an NbOI2-type monolayer of HfOI2 (relaxed from a polar start) was studied in r2SCAN+rVV10 (remark: this method missed its lab check; it has no polar well), where its δ<sub>M</sub> along the M–O chain axis equals 0.000 Å.
Within r²SCAN, NbOI<sub>2</sub>-structured monolayer HfOF<sub>2</sub> (optimized from a polar starting geometry) (remark: the same calculation in r2SCAN+rVV10 missed its lab check; it has no polar well) is found to have a δ<sub>M</sub> along the M–O chain axis of 0.000 Å.